First-principles data

| Formula | Case | Method | Remark | Reverse reaction barrier with respect to separately adsorbed products [eV] |
|---|---|---|---|---|
| the reaction Si3H8* → SiH3SiHSiH3* + H* on Si-terminated TaSi2(10-12) precovered with 7.9 CH3 per nm² | 1.53 nm² cell | rev-vdW-DF2 | this method missed its lab check on clean surfaces' barriers; the surface itself rearranges; the layer rearranges into a higher form than its reference, and a lower one may exist; an adsorbed state may be short-lived; the layer has a lower arrangement that the search missed; the saddle has no imaginary mode on a rigid slab; counts from the reactant's rearranged layer; the top may be too high, as its layer is in a higher form than the reactant's; the saddle is mainly another motion than the bond's breaking; further bonds break past the saddle | 1.97 |